DFT results

## Hf2TaC3 (C2/m)
MACE-MPA-0 (machine-learned potential) results
volume per atom: 12 A^3/atom